{"formula": "FrVS3", "sg": "P-1", "xc": "r²SCAN+rVV10", "V 3d PDOS per atom integrated over occupied states": 3.7, "centroid of the occupied V 3d PDOS (E_VBM = 0) [eV]": -2.79, "S 3p PDOS per atom integrated over occupied states": 4.6, "centroid of the occupied S 3p PDOS (E_VBM = 0) [eV]": -3.11}
{"formula": "CH6F6N3P", "sg": "R-3m", "xc": "r²SCAN+rVV10", "N 2p PDOS per atom integrated over occupied states": 4.2, "centroid of the occupied N 2p PDOS (E_VBM = 0) [eV]": -4.80, "F 2p PDOS per atom integrated over occupied states": 5.6, "centroid of the occupied F 2p PDOS (E_VBM = 0) [eV]": -4.52}
{"formula": "Y4AuInO", "sg": "Cmcm", "xc": "r²SCAN", "Y 4d PDOS per atom integrated over occupied states": 1.9, "yttrium 4d band centre (filled states only, Fermi level at zero) [eV]": -2.09, "Au 5d PDOS per atom integrated over occupied states": 9.5, "gold 5d band centre (filled states only, Fermi level at zero) [eV]": -4.90, "In 5s PDOS per atom integrated over occupied states": 1.2, "indium 5s band centre (filled states only, Fermi level at zero) [eV]": -5.78}
{"formula": "zinc bromide", "sg": "I4_1/acd", "xc": "r²SCAN+rVV10", "Zn 3d PDOS per atom integrated over occupied states": 10, "centroid of the occupied Zn 3d PDOS (E_VBM = 0) [eV]": -5.54, "Br 4p PDOS per atom integrated over occupied states": 5.6, "centroid of the occupied Br 4p PDOS (E_VBM = 0) [eV]": -1.61}
{"formula": "Gd6MoO12", "sg": "R-3", "xc": "r²SCAN", "Gd 5d PDOS per atom integrated over occupied states": 1.2, "centroid of the occupied Gd 5d PDOS (E_VBM = 0) [eV]": -2.37, "Gd 4f PDOS per atom integrated over occupied states": 7.1, "centroid of the occupied Gd 4f PDOS (E_VBM = 0) [eV]": -2.07, "Mo 4d PDOS per atom integrated over occupied states": 3.3, "centroid of the occupied Mo 4d PDOS (E_VBM = 0) [eV]": -4.47}
{"formula": "Mg3IrAg2In3", "sg": "P-62m", "xc": "r²SCAN", "In 5p PDOS per atom integrated over occupied states": 2.7, "indium 5p band centre (filled states only, Fermi level at zero) [eV]": -3.22}
{"formula": "Ni2Pd6Cu3", "sg": "P-1", "xc": "r²SCAN", "Ni 3d PDOS per atom integrated over occupied states": 8.7, "nickel 3d band centre (filled states only, Fermi level at zero) [eV]": -2.22, "Pd 4d PDOS per atom integrated over occupied states": 9.4, "palladium 4d band centre (filled states only, Fermi level at zero) [eV]": -2.84, "Cu 3d PDOS per atom integrated over occupied states": 9.8, "copper 3d band centre (filled states only, Fermi level at zero) [eV]": -2.31}
{"formula": "Na6Co(SO4)4·4H2O", "sg": "P-1", "xc": "r²SCAN+U", "O 2p PDOS per atom integrated over occupied states": 5.0, "centroid of the occupied O 2p PDOS (E_VBM = 0) [eV]": -3.17}
{"formula": "C12H8Br2CoN4", "sg": "Pnnm", "xc": "r²SCAN+rVV10", "H 1s PDOS per atom integrated over occupied states": 0.7, "centroid of the occupied H 1s PDOS (E_VBM = 0) [eV]": -6.70, "Br 4p PDOS per atom integrated over occupied states": 5.6, "centroid of the occupied Br 4p PDOS (E_VBM = 0) [eV]": -1.98}
{"formula": "CrSbO4", "sg": "I-4m2", "xc": "r²SCAN+U", "Cr 3d PDOS per atom integrated over occupied states": 4.0, "centroid of the occupied Cr 3d PDOS (E_VBM = 0) [eV]": -2.55, "Sb 5s PDOS per atom integrated over occupied states": 0.7, "centroid of the occupied Sb 5s PDOS (E_VBM = 0) [eV]": -9.19, "Sb 5p PDOS per atom integrated over occupied states": 1.0, "centroid of the occupied Sb 5p PDOS (E_VBM = 0) [eV]": -6.22}
{"formula": "C6H18FeHgN4S5Sb2", "sg": "P-1", "xc": "r²SCAN+rVV10", "C 2p PDOS per atom integrated over occupied states": 2.8, "centroid of the occupied C 2p PDOS (E_VBM = 0) [eV]": -7.11, "S 3p PDOS per atom integrated over occupied states": 4.8, "centroid of the occupied S 3p PDOS (E_VBM = 0) [eV]": -3.04}
{"formula": "Cu2GaAlSe4", "sg": "I-42m", "xc": "r²SCAN", "Cu 3d PDOS per atom integrated over occupied states": 9.8, "centroid of the occupied Cu 3d PDOS (E_VBM = 0) [eV]": -1.87, "Ga 4s PDOS per atom integrated over occupied states": 1.1, "centroid of the occupied Ga 4s PDOS (E_VBM = 0) [eV]": -7.94, "Ga 4p PDOS per atom integrated over occupied states": 1.7, "Al 3p PDOS per atom integrated over occupied states": 1.6}
{"formula": "ScPdPtCu", "sg": "I-4m2", "xc": "r²SCAN", "Sc 3d PDOS per atom integrated over occupied states": 1.8, "scandium 3d band centre (filled states only, Fermi level at zero) [eV]": -2.92, "Pd 4d PDOS per atom integrated over occupied states": 9.3, "palladium 4d band centre (filled states only, Fermi level at zero) [eV]": -3.24, "Pt 5d PDOS per atom integrated over occupied states": 9.1, "platinum 5d band centre (filled states only, Fermi level at zero) [eV]": -3.37}
{"formula": "C10H16Cl4CoN6O2", "sg": "C2/c", "xc": "r²SCAN+rVV10", "N 2p PDOS per atom integrated over occupied states": 3.2, "centroid of the occupied N 2p PDOS (E_VBM = 0) [eV]": -6.61, "H 1s PDOS per atom integrated over occupied states": 0.5, "centroid of the occupied H 1s PDOS (E_VBM = 0) [eV]": -7.09, "Cl 3p PDOS per atom integrated over occupied states": 5.6, "centroid of the occupied Cl 3p PDOS (E_VBM = 0) [eV]": -2.67}
{"formula": "CuAu6Al3", "sg": "P2_1/m", "xc": "r²SCAN", "Cu 3d PDOS per atom integrated over occupied states": 9.8, "copper 3d band centre (filled states only, Fermi level at zero) [eV]": -2.77, "Au 5d PDOS per atom integrated over occupied states": 9.7, "gold 5d band centre (filled states only, Fermi level at zero) [eV]": -5.11, "Al 3p PDOS per atom integrated over occupied states": 2.4, "aluminum 3p band centre (filled states only, Fermi level at zero) [eV]": -4.14}
{"formula": "TbBi2O4Br", "sg": "P4/mmm", "xc": "r²SCAN", "Tb 5d PDOS per atom integrated over occupied states": 1.1, "centroid of the occupied Tb 5d PDOS (E_VBM = 0) [eV]": -3.02, "Bi 6s PDOS per atom integrated over occupied states": 1.7, "centroid of the occupied Bi 6s PDOS (E_VBM = 0) [eV]": -8.31, "Bi 6p PDOS per atom integrated over occupied states": 1.4, "centroid of the occupied Bi 6p PDOS (E_VBM = 0) [eV]": -3.47}